First-principles data

At the DFT (r2SCAN) level, a (10-11)-oriented BeMoN2 surface (R3m) (remark: may be polar) shows a surface energy of 2.43 J/m2.